With PBEsol ΔSCF on r2SCAN+rVV10 geometries, we obtain for an O atom (bonded to 2 O) of intact adsorbed O3 on fluorinated (1̄11) face of monoclinic-phase HfO₂ carrying 18.3 fluorine atoms per square nanometer (coverage 0.76 per nm²) (remark: not checked against measurements; the surface is metastable, as it has a lower form; less sure, as electrons probably drifted into a level that the hole pulls down; functionals disagree widely) an O 1s core-level shift relative to O bonded to 2 O in gas-phase O₃ of -2.27 eV.

Calculations on the band of the antisymmetric deformation of CH3 bonded to N (12 modes per cell) at the reacting site after the step O-H* + Mo(NMe2)4 → O-Mo(NMe2)3* + HNMe2 on α-cristobalite SiO₂(101) with a single-silanol density of 4.9 nm⁻² (1.6 nm² cell) with r2SCAN+rVV10 (remark: such values missed their lab check in r2SCAN+rVV10; the product may have lower forms) yield a minimum harmonic wavenumber among the band's modes of 1450 cm-1, a max. harmonic freq. in the band of 1504 cm-1, a harmonic wavenumber for polarization perpendicular to the surface of 1486 cm-1 and a band position (harmonic, electric vector parallel to the surface) of 1471 cm-1.

With PBEsol on HSE06 geometries, we obtain for the Rhᵢ defect in β-silicon nitride (charge 0, spin 1/2, about C1 symmetry, nucleus: N with 3 Si at 1.75 to 1.76 Å and 1 Rh at 2.41 Å, 2.41 Å from the atom with the most spin) a ¹⁴N isotropic hyperfine coupling constant of 17.9 MHz, a ¹⁴N anisotropic hyperfine constant b (A∥ = a + 2b) of 4.00 MHz, a ¹⁴N NQCC of -1.28 MHz and a Voronoi atomic spin population ρ of 0.077 electrons.

With DD-r2SCAN, we obtain for Hf on Al's site next to Zn on Al's site in wurtzite AlN (space group P63mc) (in its lowest form at each charge) (remark: its two charges lie on unlike sites or axes; not checked against measurements) a (0/-1) defect level above the top of the valence band of 5.91 eV, a rate of change with pressure of E_T − E_V for the (0/-1) level of 11 meV/GPa and a d(E_C − E_T)/dp, 0/-1 level of 33 meV/GPa.